Simulation summary

compound; space group; functional; result
BaMoAgP₃; No. 2; DFT-r2SCAN; volume 21.0 Å³/atom
MgW₃N₆; No. 160; DFT-r2SCAN; "density 11.44 g/cm³; energy above competing phases 62 meV/atom; cohesive energy 6.08 eV/atom"